Simulation summary

Ca2ZnAl3(20-1) slab (Cm, no. 8), top layer Ca, then Al and Zn | r2SCAN | work function: 2.85 eV
half-Heusler NiZnSb(100) slab, top layer Ni, then ZnSb | r2SCAN | work function: 4.09 eV